DFT results

BaLaPd2Sb2 (#164) / vdW-DF / V/N: 29.6 Å3/atom
Ti3Co2Ag3 (#189), at the lattice parameters of Ti3Co2Cu3 / SG4 / calculated E_gap: 0.00 eV
Sc3CoRuNi (#139) / hybrid DFT (HSE06) / Voigt–Reuss–Hill shear modulus: 76.51 GPa / VRH Young's modulus: 192.6 GPa / Poisson's ratio (Hill): 0.259 / polycrystalline P-wave velocity: 6.127 km/s / shear sound speed (polycrystalline): 3.496 km/s / Debye temperature derived from elastic moduli: 462.6 K
Zr2GeSi2 (#15) / DFT (r2SCAN) / intrinsic resistivity at 300 K: 66.7 μΩ cm